Simulation summary

r2SCANh gives Hf3ZrS5Te3 (Pm) a computed electronic gap between occupied and empty levels of 0.124 eV.
PBEsol predicts that tetragonal HfMoNb (P4/nmm) has an electronic DOS in a window of about ±0.4 eV centered on the Fermi energy of 1.184 states/eV per atom.
rVV10 predicts that a two-dimensional crystal of orthorhombic PuI3 (Cmcm) (2 layers thick) (remark: doubtful) has a workfunction of 5.48 eV.
HSE06 predicts that a (11-20)-oriented hexagonal La2AsSb surface (P63/mmc) (film thickness 11.0 Å) (remark: doubtful: the gap is so narrow that the bands may be crossed or inverted) has a computed band-gap energy of 0.04 eV.
r2SCAN+rVV10 gives a neutral Fe vacancy in FeCr2O4 (Cmcm) (42-atom cell, from the pure elements) (remark: doubtful: it includes the strain energy of another functional's geometry) a formation energy of -0.38 eV.
HSEsol predicts that a sheet of V2Pt3S3Se7 has a computed largest energy gap near the Fermi level of 0.879 eV, a computed electronic gap between occupied and empty levels of 0.879 eV and a maximum local spin moment of 1.249 μ_B.
PBEsol gives a (100)-oriented tetragonal VRu4Ge3 surface (I4/mmm) (film thickness 4.2 Å) an electronic DOS in a window of about ±0.2 eV centered on the Fermi energy of 0.932 states/eV per atom and a maximum local spin moment of 0.000 μ_B.
r2SCAN+D3(BJ)-ATM gives Sc-site Ti (site 1 of 3) in tetragonal ScAlN2 (P4mm) (site fraction 1/12) a computed electronic gap between occupied and empty levels of 0.000 eV.
LDA gives tetragonal Ag4SnSe5 (I4/m) a computed band-gap energy of 0.00 eV.
HSE06 predicts that a sheet of MnSnS4 (P2/m) (2 layers) has a magnetic moment of 0.50 μB per atom.
HSE06 predicts that a (001)-oriented orthorhombic Zr3As2 surface (Pnma) (film thickness 10.1 Å) has an electronic DOS in a window of about ±0.2 eV centered on the Fermi energy of 0.502 states/eV per atom.
HSE06 predicts that a (001) film of CsBH4 (about 14 Å thick (on the ordered crystal's own axes), with F for the outermost H) has a computed minimum vertical band gap of 6.380 eV.
r2SCAN+SOC predicts that Au-site In in rhombohedral Sr3Au2 (R-3) (site fraction 1/12) has an electronic DOS in a window of about ±0.4 eV centered on the Fermi energy of 0.685 states/eV per atom.
PBEsol gives a (0001)-oriented hexagonal Pt3Sn surface (P63/mmc) (film thickness 6.9 Å) a workfunction of 5.23 eV.
EV93 gives S-site Ga (site 2 of 3) in monoclinic V5S8 (C2/m) (12.5% Ga doping) an electronic DOS in a window of about ±0.4 eV centered on the Fermi energy of 0.555 states/eV per atom, a degree of spin polarisation around EF of 14.50 %, a total magnetic moment per cell of 1.452 μ_B and a maximum local spin moment of 1.672 μ_B.
HSE06 gives Cd substituting for In in InAl3As4 (Pmm2) (1 in 4) a computed largest energy gap near the Fermi level of 1.782 eV and a computed electronic gap between occupied and empty levels of 0.000 eV.
PBEsol predicts that monoclinic Ta4Ti2SnPb (C2) has a volume per atom of 18.2 Å³ per atom.
HSE06 gives a (001) film of Nb3WMo2 (about 14 Å thick ({110} on the underlying cubic axes), with Co for the outermost Mo) (remark: doubtful) an electronic DOS in a window of about ±0.2 eV centered on the Fermi energy of 0.618 states/eV per atom.
r2SCAN+SOC predicts that the (010) surface of Ti4In (Immm) (5.8 Å film) has a workfunction of 3.76 eV.
PBEsol gives B-site Br in hexagonal TiB2 (site fraction 1/16) an electronic DOS in a window of about ±0.4 eV centered on the Fermi energy of 0.352 states/eV per atom.
HSE06 predicts that a (100)-oriented orthorhombic Bi2O2S surface (Pnnm) (film thickness 3.8 Å) has a computed minimum vertical band gap of 2.590 eV.
HSE06+D3(BJ) gives triclinic Hf2Zr2S3Se5 (P1) a computed largest energy gap near the Fermi level of 0.984 eV and a computed electronic gap between occupied and empty levels of 0.984 eV.
PET-OMAD-S (machine-learned potential) gives tetragonal InAlBi2 (I-42d) an incompressibility of 39 GPa.
MACE-MPA-0 (machine-learned potential) predicts that monoclinic TaMoRu2Ni2Si6 (Cm) has an incompressibility of 166 GPa.
HSE06 predicts that a (001)-oriented slab of Sc3Zr2Co2 (film thickness ~15 Å, plane indexed on the ordered lattice) has a workfunction of 2.73 eV.
PBEsol predicts that In-site Zn (site 2 of 2) in rhombohedral Gd3InO6 (R-3) (site fraction 1/4) has a lattice parameter a of 9.558 Å, a cell parameter along the c axis of 11.13 Å, a mean dopant-site bond length (CN = 6) of 2.192 Å and a volume change per atom of -0.989 %.
HSE06 predicts that a (001)-oriented monoclinic Rb2MoO2S2 surface (C2/c) (film thickness 4.2 Å) has an electron affinity of 2.48 eV.
PBEsol+DMFT gives hexagonal LaCo4B (P6/mmm) a largest long-lived d-shell local moment in the paramagnetic state of 1.129 μ_B and a largest instantaneous d-shell magnetic moment of 1.695 μ_B.
r2SCAN gives a neutral Sc vacancy defect in hexagonal Sc3Pd2Zn3 (P-62m) (24-site supercell, all Δμ = 0 relative to the elemental phases) a formation energy of 2.54 eV.
r2SCAN gives Si-site Ni in cubic BaSi2 (P4332) (site fraction 1/16) a lattice parameter a of 6.711 Å, a mean dopant-site bond length (CN = 3) of 2.312 Å and a volume change per atom of -1.302 %.
MACE-MPA-0 (machine-learned potential) predicts that PdNiGe (P-62m) has a volume per atom of 13.7 Å³ per atom.
PBEsol predicts that trigonal Cr2Al (P-3m1) has a ΔEf of -0.09 eV per atom. In experiments on Cr2Al (C11, I4/mmm), the formation enthalpy is -32.7 kJ/mol, or -0.113 eV/atom.